formula & symmetry & case & method & remark & result \\
\hline
monoclinic ZrO2 & P21/c & Cl on O's site next to Ta on Zr's site, charge 0, spin 1, on the O site with 3 Zr at a mean 2.09 Å, about C1 symmetry, nucleus: Zr with 6 O at 2.03 to 2.26 Å and 1 Cl at 2.61 Å, 3.63 Å from the atom with the most spin & DD-PBE0 on HSE06 geometries & not checked against measurements; the sign means little, as η is near 1 & quadrupolar coupling constant of ⁹¹Zr -36.3 MHz \\
HfZrO4 & Pc & C on O's site next to Sr on Hf's site, polar orthorhombic phase, Hf and Zr in alternate (001) planes, charge +1, spin 1/2, on the O site with 2 Hf and 2 Zr at a mean 2.19 Å, about C1 symmetry, nucleus: Zr with 6 O at 2.03 to 2.31 Å and 1 C at 2.28 Å, 2.28 Å from the atom with the most spin & PBEsol on HSE06 geometries & this charge is never the stable one & quadrupolar coupling constant of ⁹¹Zr 62.7 MHz; Voronoi atomic spin population ρ 0.097 electrons \\